| crystal | theory | remark | result |
|---|---|---|---|
| crystalline TiN on amorphous Al2O3 with 2 O/nm² between them | r2SCAN | a learned potential made the glass; this method failed its lab check | effective work function 4.698 eV |
| Os3Au deposited on amorphous SiO2 | r2SCAN | a learned potential made the glass | effective work function 4.532 eV; work function of the parted electrode 4.765 eV; unrelaxed work of separation 0.248 J/m² |
| crystalline MoPt deposited on amorphous ZrO2, with 4.5 interfacial O atoms per nm² | r2SCAN | a learned potential made the glass; this method failed its lab check | effective work function 4.849 eV |
| largely disordered HfPt deposited on amorphous Al2O3, with 2 interfacial O atoms per nm² | r2SCAN | a learned potential made the glass; this method failed its lab check | effective work function 3.739 eV |
| crystalline Nb3YN4 deposited on amorphous ZrO2, with 7 interfacial O atoms per nm² | r2SCAN | a learned potential made the glass; this method failed its lab check | effective work function 4.544 eV |
| largely disordered AuHf on amorphous Al2O3 with 7 O/nm² between them | r2SCAN | a learned potential made the glass; this method failed its lab check | effective work function 3.993 eV |
| largely disordered Hf3Pd on amorphous ZrO2 with 7 O/nm² between them | r2SCAN | a learned potential made the glass; this method failed its lab check | effective work function 3.458 eV |
| crystalline MoTiN2 deposited on amorphous HfO2, with 7 interfacial O atoms per nm² | r2SCAN | a learned potential made the glass; this method failed its lab check | effective work function 5.541 eV |
| crystalline Ti3Au on amorphous ZrO2 with 4.5 O/nm² between them | r2SCAN | a learned potential made the glass; this method failed its lab check | effective work function 3.602 eV |